Calculated properties

* orthorhombic HfSi2(021) on top of cubic TiN(100): r²SCAN+rVV10 work of separation 1.41 J m-2, shortest nearest-neighbor distance across the interface 1.88 angstrom, contact potential difference (CPD) 2.08 eV
* InAl2P3 (Imm2): HSE06 minimum vertical separation between the two lowest conduction bands near the CBM (HSE06, up to 5 eV) 0.66 eV